HSE06-D3(BJ)//r2SCAN+rVV10 gives the reaction O-Zr(C5H5)(NMe2)2* + NH2 → O-Zr(C5H5)(NMe2)(NMeCH2)* + NH3 (hydrogen abstraction by a radical; following O-H* + ZrCp(NMe2)3 → O-Zr(C5H5)(NMe2)2* + HNMe2; the grafted Zr is bonded to one O of the surface) on α-cristobalite SiO2(101) surface with 4.9 single silanol groups/nm² (1.63 nm² cell) (remark: not checked against measurements; depends by tenths of an eV on whether the radical is hydrogen-bonded; depends on whether the radical takes a hydrogen bond) an E_act (adsorbed reactants → TS) of 0.10 eV, a barrier height measured from the separated reactants of -0.09 eV, a reverse activation energy relative to the adsorbed products of 1.40 eV and an overall Ea (max. rise from any state to a later state, incl. desorption) of 0.67 eV. rev-vdW-DF2//r2SCAN+rVV10 gives the reaction BCl3 → BCl2* + Cl* on Si(100)-(2×1), with one H on each dimer atom (1.18 nm² cell) (remark: r2SCAN+rVV10 missed its lab check on barriers) a surface reaction barrier starting from the adsorbed state of 1.72 eV and an energy of the transition state with respect to the separated reactants of 1.46 eV.